crystal  space group  system  theory  result
rhombohedral Ag$_3$Ru$_4$  R$\bar{3}$m, No. 166  -  DFT (r2SCAN)  density of electronic states g(E) within roughly 0.2 eV on either side of the Fermi level 0.950 states/eV per atom
hexagonal Sc$_3$Rh$_2$Ag$_3$  P$\bar{6}$2m, No. 189  -  DFT (r2SCAN)  density of electronic states g(E) within roughly 0.2 eV on either side of the Fermi level 0.528 states/eV per atom
orthorhombic TaNb$_2$C$_3$  Immm, No. 71  at 3 GPa  DFT (PBEsol)  density of electronic states g(E) within roughly 0.2 eV on either side of the Fermi level 0.326 states/eV per atom
2H-NbS$_2$  -  -  LDA+SOC  density of electronic states g(E) within roughly 0.2 eV on either side of the Fermi level 0.908 states/eV per atom
tetragonal VFeGa  I4mm, No. 107  -  BLYP  density of electronic states g(E) within roughly 0.2 eV on either side of the Fermi level 0.660 states/eV per atom; mean carrier speed at the Fermi energy 1.854 10⁵ m/s
cubic ScNiZnAl  F$\bar{4}$3m, No. 216  -  DFT (r2SCAN)  density of electronic states g(E) within roughly 0.2 eV on either side of the Fermi level 0.451 states/eV per atom; mean carrier speed at the Fermi energy 4.456 10⁵ m/s; Voigt–Reuss–Hill shear modulus 53.72 GPa; aggregate Young's modulus Y (VRH) 140.2 GPa; elastic stiffness coefficient c$_{11}$ 163.0 GPa; elastic stiffness coefficient c$_{12}$ 97.87 GPa
monoclinic MnRh$_2$Ni$_6$  C2/m, No. 12  -  HISS  density of electronic states g(E) within roughly 0.2 eV on either side of the Fermi level 0.311 states/eV per atom; spin polarisation in the vicinity of the Fermi level -37.76 %; largest local spin magnetic moment μ$_{spin}$ 4.043 Bohr magnetons
rhombohedral Ta$_5$Cr$_2$  R$\bar{3}$m, No. 166  -  DFT (r2SCAN)  density of electronic states g(E) within roughly 0.2 eV on either side of the Fermi level 1.009 states/eV per atom